DFT results

Si$_4$O$_5$N$_2$-on-silicon system with (001) substrate orientation, Si atom (bonded to 1 O at 1.61 Å, 2 N at 1.74 to 1.76 Å and 1 Cl at 2.04 Å; bonded to the added Cl; 1.8 Å into the amorphous Si4O5N2 from the interface) at a Si dangling bond (backed by two N and one O) with added Cl (charge 0; 2.3 Å into the amorphous Si4O5N2 from the interface) in a stack
functional: r²SCAN ΔSCF on HSE06 geometries
remark: atoms' shifts narrowly missed their lab check; one small model of the interface; the frozen core made Si's shifts 12% too large in test molecules
Si 2p core-level shift relative to the same atom in the defect-free structure: 0.74 eV

orthorhombic Hf0.5Zr0.5O2(100) on amorphous SiO2, Si atom (bonded to 4 O at 1.58 to 1.69 Å; 3.2 Å from the defect's centre; 1.0 Å into the amorphous SiO2 from the interface) at an O vacancy with added Cl (charge +3; 0.5 Å into the amorphous SiO2 from the interface) in a stack
functional: HSE06 ΔSCF
remark: atoms' shifts narrowly missed their lab check; one small model of the interface; the alloy is an ordered stand-in; the frozen core made Si's shifts 12% too large in test molecules
Si 2p binding energy shift relative to the average inside the defect-free amorphous SiO$_2$: 1.12 eV

4H-silicon carbide, Rh in an interstitial position ($\mathrm{Rh_{i}}$), 4H polytype, charge -1, atom: Si with 4 C at 1.76 to 1.89 Å, 3.8 Å from the defect
functional: PBEsol ΔSCF on r²SCAN geometries
remark: such values missed their lab check; the frozen core may make Si's shifts 10 to 20% too large
Si 2p XPS chemical shift vs. the equivalent site in the defect-free crystal: -0.70 eV
Si 2p core-level binding energy shift relative to the average over Si sites in the perfect crystal: -0.68 eV

HfO$_2$/SiO$_2$ on strained Si$_{0.75}$Ge$_{0.25}$(001) lattice-matched in plane to Si, Si atom (bonded to 1 O at 1.62 Å, 1 F at 1.78 Å, 1 Si at 2.35 Å and 1 Ge at 2.44 Å; bonded to the added F; 0.3 Å into the Si0.75Ge0.25 from the Si0.75Ge0.25/SiO2 interface at the channel's upper face) at an O vacancy with added F (charge +1; at the Si0.75Ge0.25/SiO2 interface at the channel's upper face) in a stack
functional: r²SCAN ΔSCF on HSE06 geometries
remark: atoms' shifts narrowly missed their lab check; one small model of the interface; the alloy is an ordered stand-in; a final state kept from drawing electrons into an empty level; the frozen core made Si's shifts 12% too large in test molecules
Si 2p core-level shift relative to the same atom in the defect-free structure: 1.01 eV

SiO2 on Si3N4, Si atom (bonded to 3 O at 1.63 to 1.65 Å and 1 N at 1.71 Å; 0.0 Å from the defect's centre; 1.0 Å into the amorphous Si3N4 from the interface) at a regular Si atom (as a self-trapping site) (charge -2; 1.0 Å into the amorphous Si3N4 from the interface) in a stack
functional: PBEsol ΔSCF on HSE06 geometries
remark: atoms' shifts narrowly missed their lab check; one small model of the interface; a lower structure may be missing; the frozen core made Si's shifts 12% too large in test molecules
Si 2p binding energy shift relative to the average inside the defect-free amorphous Si$_3$N$_4$: -0.44 eV
silicon 2p chemical shift excluding final-state screening, referred to the average photoemission line inside the amorphous Si$_3$N$_4$ film without the defect: -0.90 eV
screening contribution to the Si 2p binding-energy shift with respect to the average inside the a-Si$_3$N$_4$ without the defect: 0.46 eV

polar-oriented GaN with SiO$_2$ overlayers, Si atom (bonded to 2 O at 1.64 to 1.67 Å, 1 N at 1.79 Å and 1 Ga at 2.48 Å; 1.4 Å from the defect's centre; 1.1 Å into the amorphous SiO2 from the interface at the N face (000-1) of GaN) at an O vacancy (charge 0; 1.7 Å into the amorphous SiO2 from the interface at the N face (000-1) of GaN) in a stack
functional: PBEsol ΔSCF on HSE06 geometries
remark: atoms' shifts narrowly missed their lab check; one small model of the interface; the frozen core made Si's shifts 12% too large in test molecules
Si 2p core-level shift relative to the same atom in the defect-free structure: -0.18 eV
initial-state part of the defect-induced Si 2p BE shift (same atom, with vs. without the defect): 0.38 eV
Si 2p chemical shift due to final-state effects, relative to the same atom in the defect-free system: -0.56 eV

SiO$_2$-on-silicon system with (001) substrate orientation, Si atom (bonded to 3 Si at 2.35 to 2.45 Å; 0.0 Å from the defect's centre; 0.5 Å into the Si from the interface) at a Si dangling bond (backed by three Si) (charge -1; 0.5 Å into the Si from the interface) in a stack
functional: HSE06 ΔSCF
remark: atoms' shifts narrowly missed their lab check; one small model of the interface; the frozen core made Si's shifts 12% too large in test molecules
Si 2p core-level shift relative to the same atom in the defect-free structure: -1.52 eV

HfO2/SiO2 on Si(001), Si atom (bonded to 1 O at 1.67 Å, 1 N at 1.71 Å and 2 Si at 2.30 to 2.32 Å; bonded to the added N; 0.7 Å into the Si from the Si/SiO2 interface at the channel's upper face) at a Si dangling bond (backed by two Si and one O) with added NH2 (charge 0; 0.2 Å into the amorphous SiO2 from the Si/SiO2 interface at the channel's upper face) in a stack
functional: r²SCAN ΔSCF on HSE06 geometries
remark: atoms' shifts narrowly missed their lab check; one small model of the interface; the frozen core made Si's shifts 12% too large in test molecules
Si 2p core-level shift relative to the same atom in the defect-free structure: 0.14 eV